Computed values

Q: What does hybrid DFT (HSE06) give for isolated N adatom on an unsupported 1T-SnSe2 monolayer (remark: the same atoms are lower as another defect; such sites, shapes and spins missed their lab check)?
A: The distance from N to the nearest Se atom, charge state q = -1 is 1.72 Å, the N atom height h relative to the outer atomic plane of the sheet at charge -1 is 0.33 Å and the Bader charge of the N atom in charge state -1 is -1.16 e.

Task: estimate the hybrid DFT (HSE06) result for interstitial N in rock-salt PbSe (Fm-3m).
Answer: shortest N–Se separation, defect charge 0 1.83 Å and shortest N–Se separation, defect charge -1 1.86 Å